the gas-phase dissociative ionization e⁻ + InH2(NHMe) → InH2 + NHMe⁺ (rearranged) + 2 e⁻ was studied in CCSD(T)//ωB97X-D3(BJ) (remark: not checked against measurements), where its thermochemical threshold at 0 K equals 8.99 eV.
An In atom (with a share of the trapped electrons; neighbours O at 2.15, 2.26, 2.29, 2.38 and 2.65 Å; nearest metal In at 3.04 Å; 4.92 Å from the defect) at an O vacancy holding one H (charge -1; as H on metal; the missing O was bonded to 3 In and 1 Zn; nearest metals In at 1.7 Å, Zn at 2.1 Å, In at 2.5 Å, In at 2.6 Å and In at 3.4 Å) in amorphous indium gallium zinc oxide with an atomic ratio of In:Ga:Zn = 5:1:3 was studied in r2SCAN (remark: such values missed their lab check, which had only other elements; a learned potential made the glass; it may ionize in a larger cell; metals trap two of the electrons, and in HSE06 such forms are almost never as stable as charge +1), where its ¹¹⁵In NMR quadrupolar coupling parameter C_Q equals -198 MHz and its η$_Q$ equals 0.82.
Within r2SCAN+rVV10, SiMe3(NMe2) adsorbed on amorphous SiO2 with 4.1 F per nm² (molecular adsorbate, areal density 0.69 nm⁻²) (remark: one small patch, and a learned potential made the glass; the surface is metastable, as it has a lower form) is found to have a surface distortion energy of 0.02 eV, an E$_{def}$(adsorbate) of 0.03 eV, an interaction term of the adsorption energy, with adsorbate and surface in their deformed geometries of -0.71 eV and a nonlocal dispersion component of E$_{ads}$ of -0.50 eV.
Within HISS, a missing In atom in zinc-blende InP (total magnetic moment 1 μB for q = -2 and 0 μB for q = -3) (remark: from an extrapolated curve; such barriers missed their lab check, and real ones can be far lower) is found to have a classical thermal barrier for hole capture from the 1D configuration-coordinate model, starting charge state -3 of 0.76 eV.
Within r2SCAN+rVV10, an unsupported (101) nanosheet comprising 5 cationic layers of t-ZrO$_2$ (P42/nmc) (Miller indices referred to a 3.6 × 3.6 × 5.2 Å cell, 6 H$_2$O adsorbed per 45 Å² surface cell on each side) (remark: not checked against measurements) is found to have an average bond distance in metal layer 1 counting inward from the surface (mean of top and bottom) of 2.131 Å, an average bond distance in metal layer 2 counting inward from the surface (mean of top and bottom) of 2.151 Å and an average bond distance in metal layer 3 counting inward from the surface (mean of top and bottom) of 2.152 Å.
MoOF$_3$* dissociation to MoOF$_2$* + F* on O/Mo(110) with 10.7 O atoms/nm² (lateral cell area: 1.12 nm²) was studied in r2SCAN+rVV10//rev-vdW-DF2 (remark: this method puts whole depositions too far uphill; the layer rearranges into a higher form than its reference, and a lower one may exist; an adsorbed state may be short-lived; the layer has a lower arrangement that the search missed), where its reaction energy E$_{rxn}$, non-interacting separate adsorbates equals -0.24 eV.
Interstitial Ru in monoclinic HfO2 (space group P21/c) was studied in DD-RSH-CAM, where its d$_{min}$(Ru–O), q = +5 equals 1.87 Å, its d$_{min}$(Ru–O), q = +4 equals 1.88 Å, its d$_{min}$(Ru–O), q = +3 equals 1.97 Å, its d$_{min}$(Ru–O), q = +2 equals 2.02 Å, its d$_{min}$(Ru–O), q = +1 equals 2.05 Å and its d$_{min}$(Ru–O), q = 0 equals 2.08 Å.
Within LC-ωPBE-D3(BJ)/SMD//B3LYP-D4 with no outer waters, the conversion of aqueous [Pb(H$_2$O)$_6$]²⁺ to [Pb(NO$_3$)(H$_2$O)$_4$]⁺ with uptake of one NO$_3$⁻ and loss of 2 H$_2$O (ligand, in any protonation state: nitrate) (remark: the same calculation in ωB97M-V/SMD missed its lab check; the method's mean absolute error on like measurements is 8.8 log units) is found to have a log₁₀ K$_{bind}$ (25 °C) of 0.9.
Methoxytrimethylsilane adsorbed on a-Al$_2$O$_3$ slab with 7.2 surface OH per nm² (slab cell with a surface area of 1.11 nm²) was studied in transition-state theory on r2SCAN+rVV10 (remark: not checked against measurements; one patch of a glass that a learned potential made; the slab has a lower form), where its Arrhenius E$_a$ for molecular desorption at 250 °C equals 1.06 eV, its log10 of the pre-exponential factor for molecular desorption in s⁻¹ at 250 °C equals 19.0, its log10 of the molecular desorption rate constant in s⁻¹ at 150 °C equals 6.4, its log10 of the molecular desorption rate constant in s⁻¹ at 250 °C equals 8.8, its log10 of the molecular desorption rate constant in s⁻¹ at 350 °C equals 10.4 and its log10 of the molecular desorption rate constant in s⁻¹ at 450 °C equals 11.6.
A Mn-on-Ga substitution in zinc-blende GaAs was studied in DD-RSH-CAM, where its d$_{min}$(Mn–As), q = 0 equals 2.51 Å, its off-center displacement of Mn (charge state 0) equals 0.06 Å, its d$_{min}$(Mn–As), q = -1 equals 2.51 Å and its off-center displacement of Mn (charge state -1) equals 0.06 Å.
Within r2SCAN with half a core hole, the O atom (of those within 4 Å) whose 1s level changes most at an O vacancy (charge 0) in amorphous indium gallium zinc oxide with an atomic ratio of In:Ga:Zn = 10:1:1 (remark: such values missed their lab check; a learned potential made the glass; most sites may ionize in a larger cell; some sites include a lasting rearrangement of the glass) is found to have a mean of 14 site-resolved O K-edge NEXAFS onsets (threshold of 0.25 Mb, spectra broadened by 1 eV and calibrated to the experimental peak of ZnO) of 531.01 eV, a lowest O K-edge XAS onset energy among 14 sites (at a cross section of 0.25 Mb, broadened by 1 eV, aligned to the experimental ZnO peak) of 530.51 eV, a 14-site maximum of the O K-shell photoabsorption threshold E$_{th}$ (0.25 Mb crossing, 1 eV smearing, calibrated to the experimental ZnO peak position) of 531.30 eV, a standard deviation (1σ) of the O K-edge absorption onset over 14 sites of 0.23 eV, an O K-edge absorption onset averaged over the 3 sites bonded to 2 In and 1 Ga (0.25 Mb threshold, 1 eV broadening, calibrated to the measured ZnO peak) of 531.09 eV and a photon energy at which the O K-edge absorption cross-section rises to 0.25 Mb (mean of the 5 sites where the absorber is bonded to 4 In, 1 eV broadening, calibrated on the experimental ZnO peak) of 530.91 eV.
A C atom (bonded to H and 2 C, and to Ir of the surface; one of 6 alike) of intact adsorbed benzene on bare (111)-oriented iridium surface (adsorbed at a surface density of 0.98 × 10¹⁴ per cm²) was studied in RPBE ΔSCF on r2SCAN+rVV10 geometries (remark: not checked against measurements), where its core-level C 1s binding-energy shift (relative to C bonded to H and 2 C in gaseous C6H6, after adding the adsorbate-free surface's work function) equals -0.60 eV.